DFT results

| formula | system | functional | remark | standard deviation over samples of the lowest formation energy plus long-range migration barrier (charge +1) [eV] |
|---|---|---|---|---|
| interstitial H in amorphous In-Si-Zn-O with an In:Si:Zn atomic ratio of 3:1:2 | EF at the CBM, referenced to ½H2 | HSE06 (relaxed in HSE06) | a learned potential made the glass; the activation energy is too high, to judge by measurements on In-Ga-Zn oxides | 0.08 |